HSE06 gives La4O4S3 in Amm2 a theoretical minimum direct energy gap of 3.39 eV and a theoretical electronic band gap Eg with SOC included of 3.39 eV. r2SCAN with the gap of HSE06, with independent particles gives Sc₁₅Sb₁₇S₄₈ in P1, No. 1 (gap: HSE06, wavelength: 1310, height: 262) a largest principal refractive index at 1310 nm of 3.20. r2SCAN with the gap of HSE06, with independent particles predicts that Li₂Te in P6₃/mmc, No. 194 has a largest principal refractive index in the long-wavelength limit of 2.31 and a single-oscillator energy E0 of 6.1 eV. r2SCAN predicts that Heusler Ru2TiAl in Fm-3m has a magnetic moment of 0.0 μ_B/atom. r2SCAN gives TbNi₂Al₃ in P6/mmm, No. 191 a modulus of rigidity of 78 GPa and a modulus of elasticity in tension of 193 GPa. r2SCAN+rVV10 predicts that Li₆BaBi₂Te in R3m, No. 160 (temperature: 300) has a LTC in the direction of easiest heat flow at room temperature from the phonon Boltzmann equation at the r2SCAN level of 1.48 W/m·K, an isotope-pure κph at room temperature, averaged over directions (BTE, r2SCAN) of 1.36 W/m·K, a four-phonon scattering rate of heat-carrying phonons normalized to their total rate at room temperature (Boltzmann equation, r2SCAN functional) of 28.7 %, a MFP below which phonons contribute 50% of κ_lat at room temperature (r²SCAN, BTE) of 17.2 nm, a κ_lat along the a axis at room temperature from the phonon Boltzmann equation in r2SCAN of 1.48 W/m·K and a b-axis lattice thermal conductivity at room temperature from the Boltzmann transport equation with r2SCAN of 1.48 W/m·K. r2SCAN predicts that a (100)-oriented surface of ordered ScCd₀.₅Zn₀.₅ in Fm-3m, No. 225 has a surface energy γ of 1.5 J m-2. rev-vdW-DF2 predicts that LuSnSe in P4/nmm has a formation energy per atom of -1.1 eV per atom. r2SCAN+U predicts that Mn2FeO3 in Cmcm has a magnetic moment of 0.0 μ_B/atom. r2SCAN+U gives CaNpO₄ in C2/m, No. 12 a formation energy per atom of -3.2 eV per atom. r2SCAN+U predicts that CsCuO2 in Cmcm (temperature: 300) has a largest principal value of the r2SCAN+U BTE lattice thermal conductivity tensor at room temperature of 11.67 W/m·K, an average lattice thermal conductivity of the isotopically pure crystal at room temperature (BTE, r2SCAN+U) of 4.76 W/m·K, a 4-phonon to total scattering rate ratio τ_4ph⁻¹/τ_tot⁻¹ for heat-carrying modes (phonon BTE, r2SCAN+U, 300 K) of 17.6 %, a phonon mean free path at 50% cumulative lattice thermal conductivity at room temperature (BTE, r2SCAN+U) of 8.6 nm, an a-axis lattice thermal conductivity κ_lat at room temperature (r2SCAN+U, phonon BTE) of 1.13 W/m·K and a b-axis κL at room temperature from the phonon BTE with r2SCAN+U of 1.20 W/m·K. PBEsol gives a (120)-oriented surface of Ta₃Ge in P4₂/n, No. 86 a surface energy γ of 2.5 J m-2. r2SCAN predicts that Mg₂WO₅ in Cmcm, No. 63 has an atomic volume of 12 Å³/atom. HSE06 gives BaLaSbSe in R3m, No. 160 a theoretical minimum direct energy gap of 1.17 eV, a crystallographic density Dx of 5.51 g cm⁻³ and an energy above the convex hull of competing phases of 85 meV atom⁻¹. r2SCAN gives In₆Ga in P2₁/c, No. 14 a formation energy per atom of 0.0 eV per atom. r2SCAN predicts that AuAlSi₂As₄ in I-4, No. 82 (temperature: 300) has a phonon thermal conductivity along the c axis at room temperature from r2SCAN Boltzmann transport calculations of 4.61 W/m·K. r2SCAN+rVV10 gives a (332)-oriented surface of GaSn₂Br₅ in I4/mcm, No. 140 a surface energy γ of 0.2 J m-2. r2SCAN+rVV10 gives a (310)-oriented surface of ordered In₀.₂₅Al₀.₇₅As in P-43m, No. 215 a surface energy γ of 1.1 J m-2. r2SCAN predicts that Sc₂CS in R-3m, No. 166 has a magnetic moment of 0.0 μ_B/atom. HSE06 gives NaAsSeS in Cc, No. 9 a theoretical minimum direct energy gap of 1.56 eV. r2SCAN predicts that NaYB₈ in Cmmm, No. 65 has a magnetic moment of 0.0 μ_B/atom. Boltzmann equation in PET-MAD, on a structure that the potential relaxed and DFT didn't gives Pt₃TiO₈ in Pmc2₁, No. 26 (temperature: 300, grain: 50) an orientationally averaged lattice thermal conductivity κ_lat with grain-boundary scattering (d = 50 nm, T = 300 K, ML potential, BTE) of 8.40 W/m·K. G0W0@r2SCAN gives Mg₂SbN in Cmcm, No. 63 a G0W0 electron lifetime at 2 eV of 6.6 fs, an electron λ_inel (2 eV, G₀W₀) of 5.0 nm, an electron λ_inel (5 eV, G₀W₀) of 1.4 nm, a G0W0 quasiparticle lifetime of holes 2 eV below the Fermi level of 7.9 fs and a G0W0 hole inelastic mean free path at 2 eV of 3.1 nm. r2SCAN+rVV10 gives NaGaSb4 in C2 a theoretical Eg of 0.3 eV. r2SCAN gives Sc₆Fe₁₆Ga₇Ge in Fm-3m, No. 225 an atomic volume of 15 Å³/atom. r2SCAN gives a (0001)-oriented surface of Hf₂CH₂ in P-3m1, No. 164 an E_vac − EF of 3.5 eV. r2SCAN predicts that a (10-13)-oriented surface of Ag₂Ti₄O₉ in P-3c1, No. 165 has a surface energy γ of 1.0 J m-2. r2SCAN+DMFT at 600 K with a fixed double counting gives Ti₆Fe₆H in P4/mmm, No. 123 (double counting: fixed, bands: r2scan, kelvin: 600) a relative change in resistivity for a tenfold reduction in the assumed scattering rate of 82 %. HSE06 gives Be₂(NH₃)B₄N₄F₄ in P3, No. 143 a hole Fermi surface complexity factor (HSE06) of 6.4, a minimum effective mass of holes over all directions at the HSE06 level of 0.63 m₀, a HSE06 minimum direct VB1–VB2 splitting near the VBM of 2.61 eV, an assured hole complexity factor calculated with the HSE06 hybrid functional of 5.5 and an assured DOS mass md* for holes from HSE06 of 2.81 m₀. r2SCAN predicts that K₈LiTe in P3m1, No. 156 has an electrical resistivity of a square nanowire 8 nm wide at room temperature (r2SCAN) of 21.1 μΩ cm. r2SCAN+rVV10 gives a (001)-oriented surface of ordered Mg₀.₂₅Zn₀.₇₅Se in I-42m, No. 121 a surface energy γ of 0.7 J m-2. isotropic Eliashberg theory in r2SCAN gives ScBeSi in P63/mmc (spin-orbit: if heavy) a superconducting Tc within the isotropic approximation to Eliashberg theory of 0.0 K.